Calculated properties

With PBE+D3(BJ), we obtain for the (010) surface of ordered AlP0.5As0.25Sb0.25 in No. 8 (6.1 Å film) an E_vac − E_VBM of 5.07 eV.
Calculations on the (11-20) surface of SrCd2PSb in P3m1 (6.8 Å film) with DFT (PBEsol) yield an E_vac − E_VBM of 4.10 eV.